Ba5H2O2I4 in Cmcm, gap: G0W0, wavelength: 355, thickness: 500 by r²SCAN+rVV10 with independent particles and G0W0's gap, where absorption reaches 1 per μm -> threshold energy hν for an absorption coefficient of 1 per micron 5.72 eV
Na7SbS6 in R3, #146 by r²SCAN with independent particles and HSE06's gap, where absorption reaches 1 per μm (remark: 0.59 eV above the gap) -> threshold energy hν for an absorption coefficient of 1 per micron 2.31 eV
TeSe2 in C2, #5, gap: own, wavelength: 589, thickness: 500 by r²SCAN with independent particles and r²SCAN+D4's gap, where absorption reaches 1 per μm (remark: by direct transitions alone, 0.10 eV above the indirect gap) -> threshold energy hν for an absorption coefficient of 1 per micron 0.95 eV
LiYSe2 in P3m1 by r²SCAN+rVV10 with independent particles and HSE06's gap, where absorption reaches 1 per μm (remark: by direct transitions alone, 2.11 eV above the indirect gap) -> threshold energy hν for an absorption coefficient of 1 per micron 3.19 eV
double perovskite cesium sodium scandium chloride in Fm-3m, #225 by r²SCAN+rVV10 with independent particles and HSE06's gap, where absorption reaches 1 per μm -> threshold energy hν for an absorption coefficient of 1 per micron 5.66 eV
SnSr3KSb in Pmc21, #26, gap: G0W0, wavelength: 1064, thickness: 500 by r²SCAN+rVV10 with independent particles and G0W0's gap, where absorption reaches 1 per μm -> threshold energy hν for an absorption coefficient of 1 per micron 0.73 eV
wurtsalt ZnZrN2 in P3m1 by r²SCAN+D4 with independent particles and r²SCAN+D4's gap, where absorption reaches 1 per μm (remark: by direct transitions alone, 0.63 eV above the indirect gap) -> threshold energy hν for an absorption coefficient of 1 per micron 3.12 eV
InOCl (indium oxychloride) in Pmmn, #59, gap: own, wavelength: 2000, thickness: 500 by r²SCAN+rVV10 with independent particles and r²SCAN+rVV10's gap, where absorption reaches 1 per μm (remark: by direct transitions alone, 0.55 eV above the indirect gap) -> threshold energy hν for an absorption coefficient of 1 per micron 3.62 eV
Cs2Si2Se5 in C2/c, #15 by r²SCAN+rVV10 with independent particles and HSE06's gap, where absorption reaches 1 per μm (remark: by direct transitions alone, 0.26 eV above the indirect gap) -> threshold energy hν for an absorption coefficient of 1 per micron 3.24 eV
tetragonal AuCsCl3 perovskite, gap: HSE06, wavelength: 589, thickness: 30 by r²SCAN with independent particles and HSE06's gap, where absorption reaches 1 per μm (remark: by direct transitions alone, 0.03 eV above the indirect gap) -> threshold energy hν for an absorption coefficient of 1 per micron 1.30 eV
CsBeAs in P63/mmc by r²SCAN+rVV10 with independent particles and HSE06's gap, where absorption reaches 1 per μm (remark: by direct transitions alone, 0.36 eV above the indirect gap) -> threshold energy hν for an absorption coefficient of 1 per micron 1.39 eV
GeS2 (germanium disulfide) in Pbam, #55, gap: HSE06, wavelength: 589, thickness: 500 by r²SCAN with independent particles and HSE06's gap, where absorption reaches 1 per μm (remark: 0.36 eV above the gap) -> threshold energy hν for an absorption coefficient of 1 per micron 2.77 eV
RbSb(BF4)F3 in P213, gap: HSE06, wavelength: 193, thickness: 500 by r²SCAN with independent particles and HSE06's gap, where absorption reaches 1 per μm (remark: by direct transitions alone, 0.06 eV above the indirect gap) -> threshold energy hν for an absorption coefficient of 1 per micron 7.55 eV
NbNaTe2 in P63/mmc, #194, gap: HSE06, wavelength: 1064, thickness: 500 by r²SCAN+rVV10 with independent particles and HSE06's gap, where absorption reaches 1 per μm (remark: by direct transitions alone, 0.31 eV above the indirect gap) -> threshold energy hν for an absorption coefficient of 1 per micron 1.17 eV
Nb2NaO4Br3 in Cmm2, #35, gap: HSE06, wavelength: 589, thickness: 500 by r²SCAN+rVV10 with independent particles and HSE06's gap, where absorption reaches 1 per μm (remark: by direct transitions alone, 0.97 eV above the indirect gap) -> threshold energy hν for an absorption coefficient of 1 per micron 2.56 eV
K2PdF4 (potassium tetrafluoropalladate(II)) in C2/m, #12 by an independent-particle absorption spectrum (r²SCAN, shifted to HSE06's gap) (remark: by direct transitions alone, 0.09 eV above the indirect gap) -> threshold energy hν for an absorption coefficient of 1 per micron 4.35 eV